Calculated properties

ZnGeSe3 (No. 148)
functional: PBEsol+D3
calculated band gap: 0.00 eV